Calculations on the Ag-decorated (11-24)[1-100] symmetric tilt grain boundary in hcp Ru (on Ru sites, solute coverage 1.55 atoms/nm²) with r2SCAN meta-GGA yield a shortest Ag-Ru distance of 2.78 Å, a Bader charge of the Ag solute of -0.10 e and an expansion normal to the boundary, relative to the clean one of 0.04 Å.